{"compound": "Sn3S2Br2", "space_group": "C2/m", "method": "r2SCAN+rVV10", "lowest zone-centre optical mode frequency [cm^-1]": 40, "max. Gamma-point phonon frequency (incl. LO/TO splitting) [cm^-1]": 278, "mean polar phonon frequency [cm^-1]": 63}
{"compound": "GaRh3O6", "space_group": "R3, rhombohedral", "system": "temperature: 300", "method": "Boltzmann equation in r2SCAN", "average κL (r2SCAN, 300 K) [W m-1 K-1]": 31.0, "lattice contribution to the thermal conductivity along the least conducting axis at room temperature, calculated by solving the BTE with the r²SCAN functional [W m-1 K-1]": 28.50, "ratio of maximum to minimum directional lattice thermal conductivity at room temperature from the Boltzmann transport equation with the r2SCAN functional": 1.13, "average phonon linewidth-to-frequency ratio at room temperature from the Boltzmann transport equation with r2SCAN [%]": 0.7, "coherence fraction κC/(κP + κC) at room temperature from r2SCAN BTE calculations [%]": 1}
{"compound": "KNbSe2", "space_group": "P63/mmc, hexagonal", "method": "HSE", "calculated direct gap Eg^dir [eV]": 1.38}
{"compound": "CaCu4Be", "space_group": "P-6m2", "method": "r²SCAN", "V/N [A^3/atom]": 14}
{"compound": "CaSnF6", "space_group": "Fm-3m", "method": "r²SCAN", "clamped-ion dielectric permittivity ε(∞)": 1.84}
{"compound": "SmTaO4", "space_group": "P2/c, monoclinic", "system": "temperature: 300", "method": "Boltzmann equation in r2SCAN", "average κL (r2SCAN, 300 K) [W m-1 K-1]": 7.5, "lattice contribution to the thermal conductivity along the least conducting axis at room temperature, calculated by solving the BTE with the r²SCAN functional [W m-1 K-1]": 5.70, "ratio of maximum to minimum directional lattice thermal conductivity at room temperature from the Boltzmann transport equation with the r2SCAN functional": 1.56, "average phonon linewidth-to-frequency ratio at room temperature from the Boltzmann transport equation with r2SCAN [%]": 1.8, "coherence fraction κC/(κP + κC) at room temperature from r2SCAN BTE calculations [%]": 4}
{"compound": "Sc2(CN2)3", "space_group": "R-3c, rhombohedral", "method": "r²SCAN", "crystallographic density Dx [g/cc]": 2.35, "formation energy ΔEcp relative to the most competing phases [meV atom⁻¹]": -66, "cohesive energy per atom [eV atom⁻¹]": 6.29}
{"compound": "α-Ca3Al2N4", "method": "r2SCAN with independent particles and HSE06's gap, at 589 nm", "birefringence Δn at 589 nm for a photon energy below the direct gap": 0.053, "n at 589 nm (for ħω < direct Eg)": 2.29}
{"compound": "YGe2", "space_group": "Cmcm, orthorhombic", "method": "PBEsol with the coupling to phonons", "Sommerfeld coefficient [mJ/(mol K²)]": 4.57}
{"compound": "LaScCo4B4", "space_group": "P4/mmm", "method": "r²SCAN", "V/N [A^3/atom]": 12}
{"compound": "NaTaS2", "space_group": "P63/mmc, hexagonal", "method": "r²SCAN", "crystallographic density Dx [g/cc]": 6.30, "formation energy ΔEcp relative to the most competing phases [meV atom⁻¹]": -35, "cohesive energy per atom [eV atom⁻¹]": 5.11}
{"compound": "Na3AsS4", "space_group": "Pmn21, orthorhombic", "method": "r²SCAN", "clamped-ion dielectric permittivity ε(∞)": 3.26, "lowest zone-centre optical mode frequency [cm^-1]": 38, "max. Gamma-point phonon frequency (incl. LO/TO splitting) [cm^-1]": 440, "mean polar phonon frequency [cm^-1]": 182}
{"compound": "2H-MoSeS", "method": "HSE", "calculated direct gap Eg^dir [eV]": 1.93}
{"compound": "CaCd3", "space_group": "Pm-3m, cubic", "method": "r²SCAN", "crystallographic density Dx [g/cc]": 6.37, "formation energy ΔEcp relative to the most competing phases [meV atom⁻¹]": 75, "cohesive energy per atom [eV atom⁻¹]": 1.56, "Fermi-level density of states [per eV per atom]": 0.50}
{"compound": "CaMgSn2P4", "space_group": "I-4, tetragonal", "method": "r²SCAN", "crystallographic density Dx [g/cc]": 3.28, "formation energy ΔEcp relative to the most competing phases [meV atom⁻¹]": 112, "cohesive energy per atom [eV atom⁻¹]": 3.45}
{"compound": "YbCu2Ge2", "space_group": "I4/mmm, tetragonal", "method": "r²SCAN", "ΔEf [eV atom⁻¹]": -0.5}
{"compound": "Cs2LiGaF6", "space_group": "Fm-3m, cubic", "method": "r2SCAN, of the electrons alone, at long wavelengths", "refractive index": 1.527, "double refraction": 0.000}
{"compound": "HgTaO3", "space_group": "P-31m, trigonal", "method": "r²SCAN", "ε_elec from r2SCAN": 4.57}
{"compound": "Tl2IBr", "space_group": "Cmcm, orthorhombic", "method": "r2SCAN+rVV10", "crystallographic density Dx [g/cc]": 6.88, "formation energy ΔEcp relative to the most competing phases [meV atom⁻¹]": 34, "cohesive energy per atom [eV atom⁻¹]": 2.72}
{"compound": "Ta2CN2", "space_group": "P-4m2", "method": "r²SCAN", "ΔEf [eV atom⁻¹]": -0.6}
{"compound": "Ba2B3S6F", "space_group": "P-6, hexagonal", "method": "HSE", "net magnetization [μB/atom]": 0.0}
{"compound": "ZrVP", "space_group": "Pnma, orthorhombic", "method": "r²SCAN", "crystallographic density Dx [g/cc]": 6.27, "formation energy ΔEcp relative to the most competing phases [meV atom⁻¹]": -120, "cohesive energy per atom [eV atom⁻¹]": 5.80, "Fermi-level density of states [per eV per atom]": 0.44}
{"compound": "Na2PtAs2", "space_group": "Cmcm, orthorhombic", "system": "temperature: 600", "method": "PET-OMat, anharmonic (SCPH), on a structure that the potential relaxed and DFT didn't", "lowest static phonon frequency in the supercell at 600 K (SCPH, machine-learned potential) [cm^-1]": 17, "lowest cell-doubling ω_static (SCPH, 600 K, MLIP) [cm^-1]": 20, "static frequency of the lowest Γ-point optical phonon at 600 K from SCPH with a machine-learned potential [cm^-1]": 35, "anharmonicity measure σ including zero-point motion at 600 K from SCPH with a machine-learned potential": 0.46, "volume at 600 K from SCPH with a machine-learned potential [A^3/atom]": 24.05, "vibrational free energy F_vib at T = 600 K (SCPH, ML potential) [meV atom⁻¹]": -211.2}
{"compound": "LiMg2Tl", "space_group": "Fm-3m, cubic", "method": "r²SCAN", "minimum over directions of the r2SCAN phonon-limited resistivity ρ at room temperature [μΩ cm]": 29.28}